Computed values

With r²SCAN ΔSCF, we obtain for As on Ga's site in zinc-blende GaAs in F-43m (charge 0, atom: Ga with 4 As at 2.45 Å, 4.0 Å from the defect) (remark: such values missed their lab check, which had only other elements; one k-point can split like atoms by about 0.3 eV) a Ga 2p BE shift vs. pristine crystal of 0.03 eV, a Ga 2p initial-state CLS vs. defect-free bulk of 0.05 eV and a final-state relaxation contribution to the Ga 2p BE shift from the perfect-lattice value of -0.02 eV.
Calculations on a Ga atom (neighbours O at 1.89, 1.90, 1.92 and 2.05 Å; H at 1.71 Å; nearest metal Ga at 3.09 Å; 1.71 Å from the defect) at interstitial H (charge -1; as H on metal; nearest metals Ga at 1.7 Å, In at 2.0 Å, Ga at 3.3 Å, In at 3.3 Å and In at 3.4 Å) in non-crystalline In-Ga oxide of metal composition In:Ga = 1:1 with HSE06 ΔSCF on r²SCAN geometries (remark: not checked against measurements; a learned potential made the glass; usually not the lowest form at this charge; without the cell's charged background, about 0.2 eV higher per unit of positive charge) yield an E_B(Ga 2p) − ⟨E_B(Ga 2p, defect-free film)⟩ of -0.07 eV.
With PBEsol ΔSCF on r²SCAN geometries, we obtain for hafnium substituting for gallium in monoclinic IGZO in P2/m, monoclinic (Ga and Zn ordered in rows, charge +1, atom: Ga with 5 O at 1.87 to 2.41 Å, 3.2 Å from the defect) (remark: such values missed their lab check, which had only other elements) a Ga 2p BE shift vs. pristine crystal of 0.51 eV.
Calculations on Al on Ga's site next to interstitial Ga in β-Ga2O3 in C2/m (charge +1, on the Ga site with 4 O at 1.84 to 1.87 Å, atom: Ga with 4 O at 1.95 to 2.05 Å, 1 Ga at 2.26 Å and 1 Al at 2.60 Å, part of the defect) with HSE06 ΔSCF on r²SCAN geometries (remark: such values missed their lab check, which had only other elements) yield a ΔE_B(Ga 2p) relative to the perfect-crystal Ga site average of -0.40 eV.
With HSE06 ΔSCF on r²SCAN geometries, we obtain for a Ga atom (with a share of the trapped electrons; neighbours O at 1.84, 1.89 and 2.01 Å; nearest metal Ga at 2.42 Å; 2.49 Å from the defect) at an O vacancy holding one H (charge -1; as H on metal; the missing O was bonded to 3 Ga; nearest metals Ga at 1.8 Å, Ga at 2.4 Å, Ga at 2.5 Å, Ga at 2.6 Å and Zn at 3.0 Å) in non-crystalline Ga-Zn oxide of metal composition Ga:Zn = 2:1 (remark: not checked against measurements; a learned potential made the glass; metals trap two of the electrons, and in HSE06 such forms are almost never as stable as charge +1; without the cell's charged background, about 0.2 eV higher per unit of positive charge) an E_B(Ga 2p) − ⟨E_B(Ga 2p, defect-free film)⟩ of -0.58 eV.
Calculations on a Ga atom (neighbours O at 1.75, 1.78 and 1.82 Å; nearest metal Ga at 3.01 Å; 2.43 Å from the defect) at an O vacancy (charge +2; the missing O was bonded to 2 Ga and 2 Zn; nearest metals Ga at 2.2 Å, Ga at 2.4 Å, Zn at 2.5 Å, Zn at 2.7 Å and Ga at 3.0 Å) in non-crystalline Ga-Zn oxide of metal composition Ga:Zn = 5:1 with r²SCAN ΔSCF (remark: not checked against measurements; a learned potential made the glass; includes a lasting rearrangement of the glass; without the cell's charged background, about 0.2 eV higher per unit of positive charge) yield an E_B(Ga 2p) − ⟨E_B(Ga 2p, defect-free film)⟩ of 1.16 eV.
With HSE06 ΔSCF on r²SCAN geometries, we obtain for a Ga atom (neighbours O at 1.84, 1.85 and 1.90 Å; H at 1.53 Å; nearest metal Ga at 2.83 Å; 1.53 Å from the defect) at an O vacancy holding one H (charge -1; as H on metal; the missing O was bonded to 3 Ga; nearest metals Ga at 1.6 Å, Ga at 1.8 Å, Ga at 2.1 Å, Ga at 3.4 Å and Ga at 3.6 Å) in amorphous oxide with a metal composition of In:Ga:Zn = 1:3:2 (remark: not checked against measurements; a learned potential made the glass; metals trap two of the electrons, and in HSE06 such forms are almost never as stable as charge +1; without the cell's charged background, about 0.2 eV higher per unit of positive charge) an E_B(Ga 2p) − ⟨E_B(Ga 2p, defect-free film)⟩ of -0.52 eV.